First-principles data

The reaction AlMe3 → C3H8Al* + H* (by C-H scission; AlMe3 = trimethylaluminium) on bare (0001) face of ruthenium (1.01 nm² cell) was studied in r2SCAN+rVV10 (remark: not checked against measurements; other bonds change too), where its reaction energy from the separated reactants to the adsorbed products equals -3.08 eV.